Ti₂Sr₂O₅ (space group Pmmm, #47) by optPBE-vdW (remark: doubtful: it includes the strain energy of another functional's geometry) -> E_form -3.18 eV per atom
PbY₃C (space group Pm-3m, #221), under biaxial strain of +1.6% in the (110) plane, other dimensions fixed by DFT-r2SCAN -> calculated bandgap 0.00 eV
TlSe-type In₀.₅Ga₀.₅Se, (001) in-plane biaxial strain of +3.6% by DFT-r2SCAN -> volume 27.7 A^3/atom
Al₂Ni₂AgCu (space group Amm2, #38) by DFT-r2SCAN -> volume 12.8 A^3/atom